- monoclinic intermetallic La₃NiGa (C2/m, #12): r²SCAN NN Ga–Ga separation 2.52 Å, NN Ni–Ni separation 2.62 Å, dNN(La–Ni) 2.88 Å, NN La–La separation 3.13 Å
- triclinic C₁₃H₁₅NO₂ (P1̄, #2): r2SCAN+rVV10 dNN(H–O) 1.00 Å, dNN(C–H) 1.08 Å, dNN(C–N) 1.29 Å, NN C–C separation 1.35 Å, dNN(C–O) 1.36 Å
- tetragonal barium platinum arsenide (Ba₄PtAs) (I4/mcm, #140): r²SCAN dNN(Ba–Pt) 3.10 Å, dNN(Ba–As) 3.41 Å
- Si6O7Cl10 (P21/m): r2SCAN+rVV10 dNN(Si–O) 1.60 Å, dNN(Si–Cl) 2.01 Å